DFT results

Compound	Space group	Functional	Volume [Å³ per atom]
BaRuTaO6	P312, No. 149	r2SCAN meta-GGA	15
Ba2Au4In3Ga	P-4m2, No. 115	r2SCAN meta-GGA	26
Pd8Ga2Ge	C2/m, No. 12	r2SCAN meta-GGA	15
Ba2Fe5Ge4	P-1, No. 2	r2SCAN meta-GGA	21